According to DFT (LDA), orthorhombic NaSbTe2 (Amm2) (P1 ordering, 50% unlike pairs) (remark: doubtful: it includes the strain energy of another functional's geometry) has a total energy with respect to the C2/c-ordered phase of -37.04 meV atom⁻¹.